Computed values

HfTiNb2(310) surface (No. 216) by DFT (r2SCAN) → γ_surf 2.03 J/m2
SiPF7 (P213), (110) surface by r2SCAN+rVV10 → γ_surf 0.12 J/m2
HfTa2Sb(212) surface (No. 131) by DFT (r2SCAN) → γ_surf 1.65 J/m2
Cu(CO)(N2)(BF4) (No. 8), (11-1)-oriented surface by r2SCAN+U+rVV10 → γ_surf 0.12 J/m2
CsRbK2Pd2P4(001) surface (No. 38) by r2SCAN+rVV10 → γ_surf 0.40 J/m2
Sc2TcCo(111) surface (No. 225) by r2SCAN+rVV10 → γ_surf 1.93 J/m2
NaInGeSe4(103) surface (No. 82) by r2SCAN+rVV10 → γ_surf 0.53 J/m2
PtSc6N4(001) surface (No. 139) by DFT (r2SCAN) → γ_surf 1.40 J/m2